{"formula": "HfBiFeCaO6", "sg": "R3, No. 146", "xc": "RS-DDH", "remark": "not the ground state", "net magnetic moment μ [Bohr magnetons per atom]": 0.50}